Calculated properties

Ag2CdGeS3Te (space group Cm) was studied in HSE, where its a-axis length equals 8.327 angstrom, its unit cell dimension b equals 8.060 angstrom, its length of lattice vector c equals 7.247 angstrom, its ρ equals 5.142 g/cc and its ⟨d_NN⟩ equals 2.401 angstrom.